[HSE06 + spin-orbit coupling] monoclinic tungstia (space group P2₁/c, #14), hole carriers: thermoelectric power at 900 K and a carrier density of 1e+18 cm⁻³ = 860 μV K⁻¹, thermoelectric power at 900 K and a carrier density of 1e+19 cm⁻³ = 662 μV K⁻¹, thermoelectric power at 900 K and a carrier density of 1e+20 cm⁻³ = 463 μV K⁻¹, thermoelectric power at 900 K and a carrier density of 1e+21 cm⁻³ = 267 μV K⁻¹
[r2SCAN] Ir2ZrIn (space group I4/mmm): ħω_max = 31 meV